First-principles data

Q: What does DFT (LDA) give for Co3InO8Tl (space group Cm) (remark: doubtful: the smearing may have much effect on the result)?
A: The magnetic moment is 0.1 μB per atom.

Task: estimate the DFT-HSE06 result for Al at the Si position (next to 4 Nb, 9 Si and 1 Ti) in Nb2Si6Ti (space group C222) (1 in 24).
Answer: density of states within about 0.4 eV of the Fermi level 0.220 states/eV per atom